DFT results

Within DFT-r2SCAN, a (20-21) slab of Ca2Pd4As3 (calcium palladium arsenide) (#189) is found to have a surface energy of 0.95 J/m².
Within DFT-r2SCAN, La3BiS6 (P21/m) is found to have a theoretical band gap of 1.41 eV.
Within r2SCAN+rVV10, Y4ZrN5 (yttrium zirconium nitride) (#87) is found to have a volume of 13.9 Å³ per atom.
Within revTPSS, L12 Cu3Ag (Pm-3m) is found to have a density of 9.79 g/cm³ and a states at Fermi level of 0.30 per eV per atom.
Ba6PtTi5O18 (barium platinum titanium oxide) (#156) was studied in r2SCAN+rVV10, where its density equals 6.48 g/cm³, its energy above competing phases equals -3 meV/atom and its cohesive energy equals 6.39 eV/atom.
Within DFT-r2SCAN, Cd31RuSe32 (cadmium ruthenium selenide) (#1) is found to have a net moment of 0.00 μB per atom.
Within DFT-r2SCAN, Mg16CdAl12 (I-43m) is found to have an energy of formation of 0.00 eV per atom.
A (0001) slab of CaZrPt2As2 (calcium zirconium platinum arsenide) (#194) was studied in the study of adsorption in HSE06 (starting from r2SCAN's structures), where its adsorption energy of H by HSE06 equals -0.29 eV, its adsorption energy of S by HSE06 equals -1.369 eV and its adsorption energy of H less that of S by HSE06 equals 1.08 eV.
Within the study of doping limits (r2SCAN, against HSE06's band edges), Al4GeO8 (#12) is found to have a n-type doping limit below the conduction-band bottom of 2.21 eV and a p-type doping limit above the valence-band top of 1.79 eV.
Within DFT-r2SCAN, Y2GeO2 (#139) is found to have a net moment of 0.00 μB per atom.
A (11-1) slab of Fe7Co4Ga intermetallic (#12) was studied in DFT-r2SCAN, where its surface energy equals 2.48 J/m².
the (11-1) SbS surface (#14) was studied in r2SCAN+rVV10, where its surface energy equals 0.17 J/m².
A (01-11) slab of Dy2AuZn16 intermetallic (#160) was studied in DFT-r2SCAN, where its surface energy equals 1.25 J/m².
Cs3(SeH)Se (#14) was studied in DFT-HSE06, where its theoretical least direct gap equals 2.89 eV and its theoretical band gap with spin-orbit coupling equals 2.69 eV.
ZrCl (zirconium chloride) (#166) was studied in r2SCAN+rVV10, where its shear modulus equals 18 GPa and its Young's modulus equals 48 GPa.
Sr14Sn3As12 (R3) was studied in DFT-r2SCAN, where its shear modulus equals 25 GPa and its Young's modulus equals 62 GPa.